Simulation summary

Formula	Symmetry	Case	Theory	Remark	Result
Ag7In3	No. 156	(0001)-plane biaxial strain: -2.25%, cell clamped out of plane	PBE+D3(BJ)	doubtful	energy difference ΔE with respect to the unstrained lattice 12.65 meV atom⁻¹
TiSn2S2Se4	P3m1	+1% uniaxial strain along [11-20]	LDA	-	energy difference ΔE with respect to the unstrained lattice 0.786 meV atom⁻¹; uniaxial stress (tension positive) 1.103 GPa
WMo	Cmme	-0.75% biaxial strain in the (001) plane	EAM (force field)	-	energy difference ΔE with respect to the unstrained lattice 2.893 meV atom⁻¹; mean in-plane stress (negative in compression) -3.971 GPa
PtCu4Al2	No. 160	+1.6% axial strain along [0001] at fixed cross-section	EAM (force field)	-	energy difference ΔE with respect to the unstrained lattice 1.762 meV atom⁻¹; uniaxial stress (tension positive) 2.531 GPa
HfSnO4	No. 65	(001) plane strained biaxially by -1%	PBE	-	energy difference ΔE with respect to the unstrained lattice 2.851 meV atom⁻¹; mean in-plane stress (negative in compression) -3.382 GPa
hafnium oxide	No. 29	(001) plane strained biaxially by -2%	SevenNet-0 (machine-learned potential)	-	energy difference ΔE with respect to the unstrained lattice 12.49 meV atom⁻¹; mean in-plane stress (negative in compression) -9.048 GPa
WSSe	P-3m1	-1.2% uniaxial strain along [1-100]	PBE+D3(BJ)	-	energy difference ΔE with respect to the unstrained lattice 1.959 meV atom⁻¹; uniaxial stress (tension positive) -2.699 GPa
LaScB2O6	No. 148	uniaxial strain ε = -1.5% along [11-20]	SCAN	-	energy difference ΔE with respect to the unstrained lattice 1.342 meV atom⁻¹; uniaxial stress (tension positive) -2.288 GPa
AuAgSn3	C2	+4.5% uniaxial strain along [100], other dimensions held	PBEsol	doubtful	energy difference ΔE with respect to the unstrained lattice 11.84 meV atom⁻¹
14H-silicon carbide	No. 156	(10-10)-plane biaxial strain: +1.5%, cell clamped out of plane	PBE	doubtful	energy difference ΔE with respect to the unstrained lattice 7.890 meV atom⁻¹
orthorhombic magnesium silicon nitride	-	uniaxial strain ε = +1.2% along [010]	PET-OMat-S (machine-learned potential)	-	energy difference ΔE with respect to the unstrained lattice 1.009 meV atom⁻¹; uniaxial stress (tension positive) 2.465 GPa
Ti2NbN3	No. 12	strained +3.6% in shear between [010] and [100]	PET-MAD-S 1.6 (machine-learned potential)	-	energy difference ΔE with respect to the unstrained lattice 5.236 meV atom⁻¹; τ 4.743 GPa
PtCoOSe	No. 160	(10-10) plane strained biaxially by -3.6%	PET-OMAD-S (machine-learned potential)	-	energy difference ΔE with respect to the unstrained lattice 36.97 meV atom⁻¹; mean in-plane stress (negative in compression) -12.10 GPa
Hg2SeS	No. 115	(100) plane strained biaxially by -1.2%	LDA	-	energy difference ΔE with respect to the unstrained lattice 1.960 meV atom⁻¹; mean in-plane stress (negative in compression) -0.984 GPa
Ti2Pt2GeSi	Pmn21	+1% uniaxial strain along [010]	MACE-MPA-0 (machine-learned potential)	-	energy difference ΔE with respect to the unstrained lattice 0.719 meV atom⁻¹; uniaxial stress (tension positive) 1.466 GPa
Si2GeN4	No. 1	uniaxial strain ε = +1% along [010]	GFN1-xTB (tight binding)	-	energy difference ΔE with respect to the unstrained lattice 0.690 meV atom⁻¹; uniaxial stress (tension positive) 2.014 GPa
Fe5Co4Ni	No. 166	(0001)-plane biaxial strain: +2.25%, cell clamped out of plane	EAM (force field)	-	energy difference ΔE with respect to the unstrained lattice 14.59 meV atom⁻¹; mean in-plane stress (negative in compression) 8.659 GPa
Sn3Ge5C2	Imm2	+3% biaxial strain in the (001) plane, other dimensions held	MACE-MPA-0 (machine-learned potential)	-	energy difference ΔE with respect to the unstrained lattice 15.68 meV atom⁻¹; mean in-plane stress (negative in compression) 3.631 GPa
In2PtBi2	No. 15	(001) plane strained biaxially by +2.4%	PBE	-	energy difference ΔE with respect to the unstrained lattice 7.247 meV atom⁻¹; mean in-plane stress (negative in compression) 1.508 GPa
Co4Ag	No. 5	strained +6.75% in shear between [100] and [010]	EAM (force field)	-	energy difference ΔE with respect to the unstrained lattice 8.321 meV atom⁻¹; τ 3.072 GPa
Sn2Sb2Te5	No. 160	(0001)-plane biaxial strain: +2%, cell clamped out of plane	rev-vdW-DF2	-	energy difference ΔE with respect to the unstrained lattice 6.485 meV atom⁻¹; mean in-plane stress (negative in compression) 1.496 GPa
Ga4Te2SeS	-	two-dimensional crystal, strained -1.2% along both in-plane axes	LDA	-	energy difference ΔE with respect to the unstrained lattice 2.998 meV atom⁻¹; average in-plane stress (tensile positive) -1.158 N/m
NiCuAl	No. 156	(10-10) plane strained biaxially by +2.4%	PET-OMAD-S (machine-learned potential)	-	energy difference ΔE with respect to the unstrained lattice 10.05 meV atom⁻¹; mean in-plane stress (negative in compression) 5.354 GPa
TaNi3	No. 59	uniaxial strain ε = +0.5% along [001]	SevenNet-0 (machine-learned potential)	-	energy difference ΔE with respect to the unstrained lattice 0.148 meV atom⁻¹; uniaxial stress (tension positive) 0.787 GPa
Ga2Al4AsPSb4	No. 156	(0001)-plane biaxial strain: -2.4%, cell clamped out of plane	PET-OMAD-S (machine-learned potential)	-	energy difference ΔE with respect to the unstrained lattice 13.55 meV atom⁻¹; mean in-plane stress (negative in compression) -3.619 GPa
BaCaW2O8	I-4	-1% biaxial strain in the (001) plane	PBEsol	-	energy difference ΔE with respect to the unstrained lattice 1.342 meV atom⁻¹; mean in-plane stress (negative in compression) -1.343 GPa
Mo4Se5Te3	No. 156	(0001)-plane biaxial strain: +3.6%, cell clamped out of plane	PET-OMat-S+D3(BJ) (machine-learned potential)	-	energy difference ΔE with respect to the unstrained lattice 33.22 meV atom⁻¹; mean in-plane stress (negative in compression) 6.397 GPa
Sc3InAl3N7	I4mm	+4.5% shear strain between [110] and [001]	PBEsol	-	energy difference ΔE with respect to the unstrained lattice 11.49 meV atom⁻¹; τ 7.915 GPa
BaBiO2Br	No. 107	uniaxial strain ε = +1% along [110]	PBEsol	-	energy difference ΔE with respect to the unstrained lattice 0.627 meV atom⁻¹; uniaxial stress (tension positive) 1.019 GPa
TiMo3Se4Te4	No. 6	(001)-plane biaxial strain: +2.4%, cell clamped out of plane	rev-vdW-DF2	doubtful	energy difference ΔE with respect to the unstrained lattice 12.24 meV atom⁻¹
MgZnO2	P-4m2	+3.6% shear strain between [100] and [001]	PET-OMAD-S (machine-learned potential)	-	energy difference ΔE with respect to the unstrained lattice 3.126 meV atom⁻¹; τ 2.331 GPa
Mg2CdZnO4	No. 123	(110) plane strained biaxially by +1%	PBE	-	energy difference ΔE with respect to the unstrained lattice 2.062 meV atom⁻¹; mean in-plane stress (negative in compression) 3.038 GPa